| Compound | Space group | Functional | Minimum plasma frequency over all directions [eV] | ωp (maximum over directions) [eV] | r.m.s. velocity on the Fermi surface [10⁵ m/s] | ρ × λ [10⁻¹⁶ Ω m²] | Resistivity times electron mean free path along the axis where the product is smallest [10⁻¹⁶ Ω m²] | ρ0λ along the worst transport axis [10⁻¹⁶ Ω m²] |
|---|---|---|---|---|---|---|---|---|
| MgTi5N6 | C2/m | DFT-r2SCAN | 4.03 | 5.94 | 5.27 | 10.9 | 8.0 | 15.5 |
| Hf2Pb intermetallic | I4/mmm | DFT-PBEsol | 3.15 | 4.20 | 4.01 | 13.6 | 11.7 | 20.3 |